Calculated properties

At the r2SCAN+D3(BJ)-ATM+SOC level, trigonal K₂ThSb₂ [P3̄m1, trigonal] (remark: doubtful) shows an electron effective mass m* of 0.76 m_0. At the DFT-r2SCAN level, C15 TaV₂ [Fd3̄m, cubic] (+0.8% biaxial strain in the (111) plane) shows a lowest zone-centre optic mode frequency (negative when imaginary) of 151.6 1/cm. According to DFT-HSE06, tetragonal TiZn₂Al [P4/mmm, tetragonal] has a V/N of 15.0 Å³ per atom. According to DFT-PBEsol, rhombohedral Li₂Hg₂PSb [R3m, rhombohedral] (-1% uniaxial strain along [1-100]) has a lowest zone-centre optic mode frequency (negative when imaginary) of 28.89 1/cm. At the DFT-r2SCAN level, TiTaC [I41md] shows an electron-phonon resistivity at 300 K of 30.1 μΩ cm. According to rigid-ion Morse (force field), periclase (MgO) (+1.6% uniaxial strain along [110], other dimensions held) has a ΔE vs. the undeformed cell of 2.237 meV/atom and an axial stress under uniaxial loading (tensile positive) of 4.614 GPa. At the DFT-r2SCAN level, trigonal CsAgHfF₆ [P312, trigonal] (+4.5% shear strain between [1-100] and [11-20]) (remark: without LO-TO splitting) shows a top zone-centre optical mode of 576 1/cm. At the DFT-HSE06 level, Be4SiGe [R-3m] shows a theoretical band gap Eg of 0.00 eV. At the PET-OMat-S (machine-learned potential) level, tetragonal SrAg₂S₂ [I4₁/amd, tetragonal] (-1% uniaxial strain along [110]) shows a ΔE vs. the undeformed cell of 0.222 meV/atom and an axial stress under uniaxial loading (tensile positive) of -0.302 GPa. According to DFT-PBEsol, orthorhombic Nb₂Ta₂CN₂ [Imm2, orthorhombic] has an elastic Debye temperature θD of 538.6 K. According to DFT-PBEsol, trigonal Rh₃MgIn₂ [P3̄m1, trigonal] has a volumetric mass density of 9.931 g cm⁻³, a nearest-neighbor distance averaged over all atoms of 2.708 angstrom, a cell length a of 4.464 angstrom, a unit-cell parameter c of 5.451 angstrom, a mean nearest-neighbour (NN) distance of indium for a coordination number of 8 of 2.727 angstrom and a mean nearest-neighbour (NN) distance of magnesium for a coordination number of 8 of 2.740 angstrom. At the rVV10 level, ZrTiTe4 [P2/m] (-3% uniaxial strain along [001], other dimensions held) (remark: without LO-TO splitting) shows a top zone-centre optical mode of 236 1/cm. According to LDA (VWN), tetragonal Ti₂AlSb₃ [P4̄m2, tetragonal] has an average DOS within approximately ±0.2 eV of the Fermi level of 0.499 states/eV per atom. At the DFT (LDA) level, monoclinic In₃GaTe₂SeS [Cm, monoclinic] shows a theoretical band gap Eg of 0.35 eV. According to DFT-PBEsol, orthorhombic La₂ZrTaGe₂ [Immm, orthorhombic] has an elastic Debye temperature θD of 220.4 K. According to vdW-DF2, Ca2In2S5 [P-3m1] has a V/N of 27.2 Å³ per atom.